Task: estimate the B1WC result for an antimony-on-phosphorus substitution (Sb_P) (next to 2 Al and 2 B) in AlB₂P₂As in C2, #5 (1/12 substitution).
Answer: calculated widest band gap in the vicinity of the Fermi level 1.304 eV and calculated HOMO-LUMO gap 1.304 eV

Q: What does r²SCAN give for a (110)-oriented surface of TiAl₈ in I4/mmm, #139 (12.2 Å thick film)?
A: The surface energy is 1.06 J/m^2.

Q: What does GGA-PBEsol give for Cs3RbSr4Sb4 in I4mm?
A: The average volume per atom is 45.7 Å³/atom.

Task: estimate the WC result for a (0001) film of Zr2CuZn6 (about 11 Å thick (on the ordered crystal's own axes)).
Answer: vacuum work function 3.62 eV

Task: estimate the GGA-PBEsol result for a (100)-oriented surface of TiCo₂NiSi₂ in Pmn2₁, #31 (7.2 Å thick film).
Answer: surface energy 2.52 J/m^2

Task: estimate the LDA result for IrCo₂Ni in P6̄m2, #187.
Answer: magnetic moment per atom 1.08 Bohr magnetons per atom

Task: estimate the HISS+SOC result for a (101̄0)-oriented surface of Sr₃P₂ in P3̄m1, #164 (17.6 Å thick film).
Answer: calculated bandgap energy 0.67 eV

Task: estimate the HSE06 result for a (110)-oriented surface of Hf₂Zr₂NbN₅ in I4mm, #107 (9.0 Å thick film) (remark: doubtful: it includes the strain energy of another functional's geometry).
Answer: surface energy 1.45 J/m^2

Task: estimate the HSE06 result for Y₄Fe₄InGa in C2/m, #12.
Answer: average volume per atom 19.9 Å³/atom

Task: estimate the r2SCAN+SOC result for a (101̄0)-oriented surface of Ag₂CrO₂ in P3̄m1, #164 (5.0 Å thick film).
Answer: vacuum work function 4.73 eV

Q: What does r²SCAN give for the (110) surface of TiNbCN in I41md (4.6 Å film)?
A: The DOS near EF (about ±0.2 eV) is 0.461 states/eV per atom.

Q: What does r2SCAN0 give for a chlorine-on-oxygen substitution (Cl_O) in BaP₂O₄H₄ in Ccce, #68 (1/16 substitution) (remark: doubtful)?
A: The calculated widest band gap in the vicinity of the Fermi level is 3.648 eV.

Q: What does LDA give for Zr₃AlO in Cmcm, #63?
A: The DOS near EF (about ±0.4 eV) is 0.631 states/eV per atom.

Task: estimate the r²SCAN result for Cd₄ZnSeTe₄ in R3m, #160.
Answer: me* 0.10 m_e

Q: What does HSE06 give for a (101̄0)-oriented surface of Y₄Zn₃Sn in R3̄m, #166 (7.3 Å thick film)?
A: The vacuum work function is 3.33 eV.

Q: What does HSE06 give for a zirconium-on-yttrium substitution (Zr_Y) (site 1 of 4) in Y₆ScInN₈ in P2/m, #10 (1/12 substitution)?
A: The calculated widest band gap in the vicinity of the Fermi level is 1.300 eV and the calculated HOMO-LUMO gap is 0.000 eV.

Q: What does HSE06 give for RuCoAl₂ in Cmmm, #65?
A: The calculated bandgap energy is 0.00 eV.

Q: What does rev-vdW-DF2 give for Mg₃Nb₆O₁₁ in P3̄m1, #164?
A: The calculated widest band gap in the vicinity of the Fermi level is 0.223 eV and the calculated HOMO-LUMO gap is 0.223 eV.

Q: What does rigid-ion Morse (force field) give for a (001)-oriented surface of ZnSi₂O₅ in Cmcm, #63 (4.9 Å thick film)?
A: The surface energy is 1.11 J/m^2.

Task: estimate the HSE06 result for a (001)-oriented surface of PtS₂ in Fd3̄m, #227 (12.5 Å thick film).
Answer: conduction band minimum below the vacuum level 5.23 eV

Task: estimate the GGA-PBEsol result for Li₄SO in P4/mmm, #123.
Answer: average volume per atom 11.4 Å³/atom

Task: estimate the r²SCAN result for a (001)-oriented surface of ScMn₄P₂ in P4₂/mnm, #136 (9.1 Å thick film) (remark: doubtful).
Answer: surface energy 2.82 J/m^2

Task: estimate the r²SCAN result for a (112̄0)-oriented surface of SrNi₂F₆ in P3̄1m, #162 (10.4 Å thick film).
Answer: surface energy 0.74 J/m^2

Task: estimate the GW (G0W0@r2SCAN) result for a (112̄0)-oriented surface of GaAlSe₃ in R3c, #161 (9.7 Å thick film) (remark: doubtful: the cells may differ in a second way, such as a distortion that only some of them made, so their differences needn't come from the stated change).
Answer: calculated lowest direct band-gap energy E_dir 3.072 eV